Simulation summary

When the etch step (*N)ZrF3 + HF(g) + H2O(g) → *NH + H2O(g) + ZrF4(g) (HF breaking the last Zr-N back bond, with H2O as the proton's relay; once the site has reacted with 2 HF; Zr in place of the reacting Si atom; the site also has a dative bond to *NH2) on β-Si3N4(0001) with surface group densities of 6.0 nm⁻² for NH2 and 6.0 nm⁻² for NH (1.50 nm² slab model) is calculated with transition-state theory on r²SCAN+rVV10 (remark: this method missed its lab check on barriers; a higher saddle may lie on the way; the products lie above the transition state), the log₁₀[k(25 °C)/s⁻¹] for reaction from the adsorbed complex is -5.5, the log₁₀[k(250 °C)/s⁻¹] for reaction from the adsorbed complex is 2.2 and the log₁₀[k(600 °C)/s⁻¹] for reaction from the adsorbed complex is 6.2.
We ran transition-state theory on RPBE//r²SCAN+rVV10 on the reaction O-SiMe(OMe)2* + H2O → O-SiMe(OH)(OMe)* + MeOH (co-reactant's ligand exchange; following O-H* + SiMe(OMe)3 → O-SiMe(OMe)2* + MeOH; the grafted Si is bonded to one O of the surface) on (101) surface of α-cristobalite SiO2 with 4.9 Q³ silanols per nm² (lateral cell size 1.63 nm²) (remark: r2SCAN+rVV10 missed its lab check on barriers; a higher saddle may lie on the way) and found that its log10(k_f/s⁻¹) at 300 °C starting from the adsorbed pre-reaction complex is -1.1 and its log10(k_f/s⁻¹) at 400 °C starting from the adsorbed pre-reaction complex is 0.6.